Q: What does DFT (r2SCAN) give for the (110) facet of cubic Mn5GaSe8 [#216] (top layer Mn3GaSe4, then MnSe2)?
A: The E_vac − E_F is 5.43 eV.